Simulation summary

HfNbCN [P3m1]; PET-MAD-S 1.6 (machine-learned potential); Voigt–Reuss–Hill shear modulus 169.7 GPa; VRH Young's modulus 421.6 GPa; C11 512.5 GPa; C12 158.2 GPa; C13 129.4 GPa; C33 594.4 GPa
alpha-MgCl2 [R-3m]; revPBE+D3; Voigt–Reuss–Hill shear modulus 15.45 GPa; VRH Young's modulus 38.31 GPa; C11 71.79 GPa; C12 17.73 GPa; C13 9.42 GPa
monoclinic Ga6P4SbAs [Cm, #8]; GFN1-xTB (tight binding); Voigt–Reuss–Hill shear modulus 33.83 GPa; VRH Young's modulus 86.50 GPa
trigonal Cd6SeTe5 [P-3m1, #164]; PET-MAD-S 1.6 (machine-learned potential); Voigt–Reuss–Hill shear modulus 25.63 GPa; VRH Young's modulus 65.96 GPa; C11 84.38 GPa; C12 34.08 GPa; C13 35.81 GPa; C33 83.29 GPa
AuMn [Pm-3m], on the lattice of VMn; SevenNet-l3i5 (machine-learned potential); Voigt–Reuss–Hill shear modulus 133.2 GPa; VRH Young's modulus 372.9 GPa; C11 709.2 GPa; C12 578.7 GPa; C44 213.8 GPa; Poisson's ratio from the Hill-averaged bulk and shear moduli 0.400
trigonal Zr4Al2CN [P312, #149]; PET-OMat-S (machine-learned potential); Voigt–Reuss–Hill shear modulus 84.62 GPa; VRH Young's modulus 206.9 GPa; ω_max(Γ) of the simulation cell 580.2 cm^-1; configurational energy (P-3m1 ordering taken as zero) -17.17 meV per atom
2H-tungsten(IV) selenide; rev-vdW-DF2; Voigt–Reuss–Hill shear modulus 37.76 GPa; VRH Young's modulus 90.72 GPa; C11 191.5 GPa; C12 38.08 GPa; C13 11.50 GPa [observed: WSe2 (P63/mmc): Young's modulus 258.6 GPa (monolayer)]
Cd2AsI [P3m1]; r2SCAN+rVV10; Voigt–Reuss–Hill shear modulus 8.49 GPa; VRH Young's modulus 23.24 GPa; C11 63.56 GPa; C12 36.93 GPa; C13 11.14 GPa
trigonal copper scandium gallium oxide Cu2ScGaO4 [P-3m1, #164]; AM05; Voigt–Reuss–Hill shear modulus 50.25 GPa; VRH Young's modulus 135.6 GPa; C11 211.3 GPa; C12 78.34 GPa; C13 104.5 GPa
Ba2ZnH6 [I4/mmm]; PET-MAD-S 1.6 (machine-learned potential); Voigt–Reuss–Hill shear modulus 30.11 GPa; VRH Young's modulus 71.10 GPa; C11 79.15 GPa; C12 4.28 GPa; C13 25.89 GPa; C33 64.15 GPa
Ti3PtGe4 [Pm]; PET-OMAD-S (machine-learned potential); Voigt–Reuss–Hill shear modulus 39.75 GPa; VRH Young's modulus 107.9 GPa
orthorhombic PdNi3 intermetallic [Cmmm, #65]; PET-OMat-S (machine-learned potential); Voigt–Reuss–Hill shear modulus 81.20 GPa; VRH Young's modulus 213.1 GPa
hexagonal NbWCo6 intermetallic [P-6m2, #187]; MACE-MPA-0 (machine-learned potential); Voigt–Reuss–Hill shear modulus 111.8 GPa; VRH Young's modulus 291.8 GPa; C11 418.6 GPa; C12 169.7 GPa; C13 154.7 GPa; C33 448.9 GPa
Mg6S4SeTe [P3m1]; SevenNet-0 (machine-learned potential); Voigt–Reuss–Hill shear modulus 16.14 GPa; VRH Young's modulus 43.31 GPa; C11 69.24 GPa; C12 37.37 GPa; C13 30.77 GPa; C33 74.34 GPa
rock-salt indium mononitride, at 3 GPa; DFT-r2SCAN; Voigt–Reuss–Hill shear modulus 115.8 GPa; VRH Young's modulus 291.3 GPa; ΔH relative to the wurtzite (B4) phase 114.3 meV per atom
hexagonal disodium telluride (Na2Te) [P63/mmc, #194]; PBE+D4; Voigt–Reuss–Hill shear modulus 8.02 GPa; VRH Young's modulus 21.52 GPa; C11 39.58 GPa; C12 31.11 GPa; C13 11.27 GPa
trigonal indium scandium aluminum nitride In3ScAl2N6 [P31m, #157]; PET-MAD-S 1.6 (machine-learned potential); Voigt–Reuss–Hill shear modulus 71.42 GPa; VRH Young's modulus 186.9 GPa; C11 264.6 GPa; C12 123.3 GPa; C13 103.6 GPa; C33 274.5 GPa
InAlP2 [P3m1]; DFT-r2SCAN; Voigt–Reuss–Hill shear modulus 41.24 GPa; VRH Young's modulus 105.3 GPa; C11 137.1 GPa; C12 54.28 GPa; C13 39.57 GPa
tetragonal lithium magnesium phosphide LiMgP [P4/nmm, #129]; PET-OMat-S (machine-learned potential); Voigt–Reuss–Hill shear modulus 45.65 GPa; VRH Young's modulus 108.9 GPa; C11 137.0 GPa; C12 13.80 GPa; C13 30.30 GPa; C33 109.9 GPa
orthorhombic hafnium zirconium nitride Hf3ZrN2 [Imma, #74]; SevenNet-l3i5 (machine-learned potential); Voigt–Reuss–Hill shear modulus 57.86 GPa; VRH Young's modulus 156.5 GPa; ω_max(Γ) of the simulation cell 524.8 cm^-1; configurational energy (Amm2 ordering taken as zero) 0.865 meV per atom
rock-salt lead monoselenide [Fm-3m, #225]; DFT-PBEsol; Voigt–Reuss–Hill shear modulus 30.10 GPa; VRH Young's modulus 76.07 GPa; C11 138.5 GPa; C12 11.30 GPa; C44 17.28 GPa [observed: shear modulus 25.3 GPa (rock salt, ultrasonic sound velocity), Young's modulus 65.2 GPa (300 K, from measured sound speeds, ultrasonic pulse-echo), C11 117.8 GPa (cubic, single crystal, 298 K), C12 19 GPa (300 K), C44 15.9 GPa (rock salt, 298 K)]
cubic hafnium tantalum carbide HfTa3C4 [Pm-3m, #221]; SevenNet-0 (machine-learned potential); Voigt–Reuss–Hill shear modulus 137.1 GPa; VRH Young's modulus 359.6 GPa; C11 614.5 GPa; C12 169.0 GPa; C44 98.00 GPa; Poisson's ratio from the Hill-averaged bulk and shear moduli 0.311
rhombohedral sodium lithium bismuth oxide NaLiBi2O6 [R3, #146]; MACE-MPA-0 (machine-learned potential); Voigt–Reuss–Hill shear modulus 20.83 GPa; VRH Young's modulus 54.06 GPa; C11 146.5 GPa; C12 67.65 GPa; C13 12.46 GPa; C33 36.78 GPa
Sc3AlO6 [R-3]; MACE-MPA-0 (machine-learned potential); Voigt–Reuss–Hill shear modulus 86.89 GPa; VRH Young's modulus 224.3 GPa; C11 308.0 GPa; C12 143.4 GPa; C13 106.9 GPa; C33 284.2 GPa
monoclinic gallium aluminum arsenide GaAl2As3 [Cm, #8], Cm order with 39% unlike pairs; GFN1-xTB (tight binding); Voigt–Reuss–Hill shear modulus 28.55 GPa; VRH Young's modulus 74.43 GPa; Poisson's ratio from the Hill-averaged bulk and shear moduli 0.304; HV (empirical estimate) 4.311 GPa; polycrystalline longitudinal sound velocity 4.853 km/s; polycrystalline shear wave velocity 2.577 km/s
cubic caesium hafnium chloride (Cs2HfCl6) [Fm-3m, #225]; DFT-PBE; Voigt–Reuss–Hill shear modulus 4.39 GPa; VRH Young's modulus 11.27 GPa; C11 13.54 GPa; C12 6.18 GPa; C44 4.94 GPa
orthorhombic hafnium niobium titanium silicide HfNb5Ti4Si6 [Amm2, #38]; SevenNet-l3i5 (machine-learned potential); Voigt–Reuss–Hill shear modulus 72.16 GPa; VRH Young's modulus 189.1 GPa
rhombohedral tungsten(IV) telluride (WTe2) [R3m, #160]; rev-vdW-DF2; Voigt–Reuss–Hill shear modulus 29.32 GPa; VRH Young's modulus 70.65 GPa; C11 133.0 GPa; C12 26.58 GPa; C13 14.61 GPa [observed: WTe2 (Pmn21): Young's modulus 149.1 GPa (monolayer)]
monoclinic Al5InN4As2 [Cm, #8]; PET-OMat-S (machine-learned potential); Voigt–Reuss–Hill shear modulus 44.28 GPa; VRH Young's modulus 117.4 GPa; Poisson's ratio from the Hill-averaged bulk and shear moduli 0.326; HV (empirical estimate) 6.686 GPa; polycrystalline longitudinal sound velocity 6.379 km/s; polycrystalline shear wave velocity 3.243 km/s
spinel manganese gallium oxide; MACE-MPA-0 (machine-learned potential); Voigt–Reuss–Hill shear modulus 56.51 GPa; VRH Young's modulus 151.7 GPa; Poisson's ratio from the Hill-averaged bulk and shear moduli 0.343; polycrystalline longitudinal sound velocity 6.604 km/s; polycrystalline shear wave velocity 3.232 km/s; elastic-constant Debye temperature TD 481.2 K
monoclinic yttrium indium nitride Y2InN3 [C2/m, #12]; MACE-MPA-0+D3(BJ) (machine-learned potential); Voigt–Reuss–Hill shear modulus 97.59 GPa; VRH Young's modulus 243.4 GPa; ω_max(Γ) of the simulation cell 542.9 cm^-1; configurational energy (Immm ordering taken as zero) -14.00 meV per atom; Poisson's ratio from the Hill-averaged bulk and shear moduli 0.247; polycrystalline longitudinal sound velocity 6.582 km/s
fcc nickel; MACE-MPA-0 (machine-learned potential); Voigt–Reuss–Hill shear modulus 94.92 GPa; VRH Young's modulus 248.4 GPa; C11 290.1 GPa; C12 179.1 GPa; C44 136.0 GPa [observed: shear modulus 80 GPa, Young's modulus 199.5 GPa (soft), C11 250 GPa (298 K), C12 147.3 GPa (fcc), C44 124.7 GPa (cubic, single crystal, 298 K)]